We ran r2SCAN+rVV10 on the reaction O-H* + Ti(C5Me5)(OMe)3 → O-Ti(C5Me5)(OMe)2* + MeOH (first ligand exchange) on OH-terminated anatase TiO2(001) with 4.7 terminal OH groups per nm² (1.28 nm² cell) and found that its transition-state interatomic distance of the H–O bond made in the reaction is 1.35 Å, its transition-state interatomic distance of the Ti–O bond made in the reaction is 2.62 Å, its transition-state interatomic distance of the O–H bond broken in the reaction is 1.10 Å, its transition-state interatomic distance of the Ti–O bond broken in the reaction is 1.95 Å and its lower-bound estimate of the transition structure's imaginary frequency is 59 cm^-1.

We ran r2SCAN+rVV10 on the reaction O-Sb(OEt)2* + H2O → O-Sb(OH)(OEt)* + EtOH (co-reactant's ligand exchange; following O-H* + Sb(OEt)3 → O-Sb(OEt)2* + EtOH; the grafted Sb is bonded to one O of the surface) on α-cristobalite SiO2(101) with 4.9 single silanols per nm² (1.63 nm² cell) and found that its transition-state interatomic distance of the H–O bond made in the reaction is 1.09 Å, its transition-state interatomic distance of the Sb–O bond made in the reaction is 2.25 Å, its transition-state interatomic distance of the O–H bond broken in the reaction is 1.37 Å, its transition-state interatomic distance of the Sb–O bond broken in the reaction is 2.14 Å and its lower-bound estimate of the transition structure's imaginary frequency is 357 cm^-1.